compound; system; theory; W-N bond length of the newly formed bond in the product [angstrom]; H-N bond length of the newly formed bond in the product [angstrom]
(0001) surface of β-Si3N4 covered by 6.0 NH2 and 6.0 NH per nm²; "reaction N-W(NtBu)2(NMe2)* + NH3 → N-W(NtBu)2(NH2)* + HNMe2 (co-reactant's ligand exchange; following N-H* + W(NtBu)2(NMe2)2 → N-W(NtBu)2(NMe2)* + HNMe2; the grafted W is bonded to one NH of the surface), surface supercell of 1.50 nm²"; r²SCAN+rVV10; 1.95; 1.03